Crystal  Symmetry  System  Method  Remark  Result
hexagonal AsSbSc2  P63/mmc  Te_{Sb} center, 1 out of 8  DFT-PBEsol  doubtful  N(E) within ~0.4 eV of EF 0.358 states/eV per atom
orthorhombic Ag2S (silver(I) sulfide)  Cmcm  Cu_{Ag} center (6-fold site), 1 out of 16  PET-OMAD-S (machine-learned potential)  -  energy of substitution -0.1 eV
trigonal Al6As3In2P5  P3m1  neutral V_{P} center (site 3 of 5), simulation box of 48 atoms  DFT-r2SCAN  doubtful: the moment doesn't fit the electron count, so bands are partly filled on this k-mesh  net spin magnetisation per cell 0.877 Bohr magnetons; largest single-site spin moment (m_max) 0.087 Bohr magnetons
triclinic CoO12Te4Zn3  P-1  -  DFT-HSE06  -  calculated band-gap energy 4.1 eV
Ti3SiN2  P63/mmc  neutral O interstitial, 48-atom cell  DFT-r2SCAN  -  N(E) within ~0.4 eV of EF 0.372 states/eV per atom
rhombohedral HfN7NbZr5  R3m  neutral Hf_{Zr} center (site 4 of 5), simulation box of 42 atoms  DFT-r2SCAN  -  mean radial displacement of the defect's first coordination shell (positive outward) -0.037 Å; maximum change in position of a host atom 0.038 Å
double perovskite CoFeLa2O6  R-3  -  PBEsol+SOC  -  magnetic moment 0.5 μB per atom
tetragonal AlBLi2S4  I-4  Si_{B} center, 1 out of 8  r²SCAN+D3(BJ)  -  energy of substitution 1.5 eV
cubic BiCu6O8  Fm-3m  -  r²SCAN+D3(BJ)  -  N(E) within ~0.4 eV of EF 0.555 states/eV per atom
tetragonal Br4ClCs2In  I4mm  -  TPSS  -  calculated band-gap energy 2.9 eV
tetragonal B2RuTi2 (100)  P4/mbm  11.6 Å thick film  DFT-PBEsol  -  E_surf 3.8 J m⁻²
orthorhombic Ca2LaN4Ta  Pmn21  neutral V_{La} center, simulation box of 32 atoms  MS-B86bl  -  net spin magnetisation per cell 3 Bohr magnetons; largest single-site spin moment (m_max) 0.442 Bohr magnetons